Simulation summary

* ferroelectric orthorhombic HfO2, tantalum substitutional on hafnium, charge 0, spin 1/2, about C1 symmetry, nucleus: Hf with 7 O at 2.04 to 2.23 Å, 3.5 Å from the atom with the most spin: DD-PBE0 on HSE06 geometries (remark: hardly checked against measurements for such a metal; the electron may be partly the host's own; the isotropic part lacks core polarization) isotropic component of the ¹⁷⁷Hf hyperfine tensor 8.14 MHz, ¹⁷⁷Hf dipolar HFC A_dip (A∥ = A_iso + 2A_dip) 0.27 MHz
* ordered Hf0.5Zr0.5O2 (#7), nitrogen substitutional on oxygen next to an aluminum substitutional on hafnium, polar orthorhombic phase, Hf and Zr in alternate (001) planes, charge -1, spin 1/2, on the O site with 2 Hf and 1 Zr at a mean 2.11 Å, about C1 symmetry, nucleus: Hf with 6 O at 2.02 to 2.32 Å and 1 N at 2.23 Å, 2.23 Å from the atom with the most spin: HSE06 (remark: this charge is never the stable one; the isotropic part lacks core polarization) isotropic component of the ¹⁷⁷Hf hyperfine tensor -20.4 MHz, ¹⁷⁷Hf dipolar HFC A_dip (A∥ = A_iso + 2A_dip) -0.70 MHz
* theta-Al2O3 (#12), interstitial hydrogen next to a hafnium substitutional on aluminum, charge +1, spin 1/2, on the Al site with 6 O at a mean 1.93 Å, about Cs symmetry, nucleus: Hf with 6 O at 2.02 to 2.22 Å and 1 H at 2.48 Å, part of the defect, 2.48 Å from the atom with the most spin: PBEsol on HSE06 geometries (remark: hardly checked against measurements for such a metal; this charge is never the stable one; the orbital term is left out, and may be large; the isotropic part lacks core polarization) isotropic component of the ¹⁷⁷Hf hyperfine tensor 128 MHz, ¹⁷⁷Hf dipolar HFC A_dip (A∥ = A_iso + 2A_dip) 7.84 MHz
* hafnon (HfSiO4), antimony substitutional on hafnium, charge 0, spin 1/2, about D2d symmetry, nucleus: Hf with 8 O at 2.11 to 2.27 Å, 3.63 Å from the atom with the most spin, mean of 4 alike: HSE06 (remark: this charge is never the stable one; the isotropic part lacks core polarization) isotropic component of the ¹⁷⁷Hf hyperfine tensor -2.93 MHz, ¹⁷⁷Hf dipolar HFC A_dip (A∥ = A_iso + 2A_dip) -0.11 MHz